According to r²SCAN+rVV10, a Mo atom (in F6Mo; bonded to 6 F, and to O of the surface) of reacted MoF6 (turned into F6MoO (with O from the slab, on Al)) on F/a-Al₂O₃ at 7.2 F atoms nm⁻² (coverage 0.90 per nm²) (remark: one small patch, and a learned potential made the glass; the surface is metastable, as it has a lower form; other products may be lower) has a shortest bond length Mo-F of 1.84 Å, a longest bond length Mo-F of 2.18 Å, a bond length Mo-O (to the surface) of 1.64 Å and a height above the adsorbate-free surface's top heavy atom of 0.0 Å.

According to r²SCAN+rVV10, a Mo atom (bonded to 6 F, and to 2 Si of the surface) of intact adsorbed MoF6 on bare (001) surface of C54-TiSi₂ (coverage 0.64 per nm²) (remark: the thin slab distorts; the surface is metastable, as it has a lower form; partly dissociated, with a bond stretched by over 18%; at best metastable, as a reacted form is lower; a bond of the surface opens) has a shortest bond length Mo-F of 1.86 Å, a longest bond length Mo-F of 2.25 Å, a shortest bond length Mo-Si (to the surface) of 2.49 Å, a longest bond length Mo-Si (to the surface) of 2.89 Å and a height above the adsorbate-free surface's top heavy atom of 1.7 Å.